Calculated properties

Crystal, Space group, Theory, Remark, Highest optical phonon frequency at Γ [cm^-1]
MgTaRuIr, F4̄3m, PET-OMAD-S (machine-learned potential), without LO-TO splitting, 330
Ga5P2Sb3, Imm2, PET-OMAD-S (machine-learned potential), without LO-TO splitting, 345
Ru₂GeSi, Fm3̄m, GGA-PBEsol, without LO-TO splitting, 276
W2B3, Imm2, GGA-PBEsol, without LO-TO splitting, 828
LaHfRh₂, P4/mmm, GGA-PBEsol, without LO-TO splitting, 169
In3Al2PAs4, Imm2, GGA-PBEsol, without LO-TO splitting, 382
BaSr₂Pd₂, Cmc2₁, GGA-PBEsol, without LO-TO splitting, 128
TaNbW₂, P4/mmm, GGA-PBEsol, without LO-TO splitting, 255